ωB97X-D3(BJ) predicts that gaseous ReBr4⁺ (triplet, cation of: rhenium tetrabromide) has a r(Re-Br) (center to ligand) of 2.295 Å, a minimum Br-Re-Br angle of 109 ° and a max. bond angle Br-Re-Br of 110 °.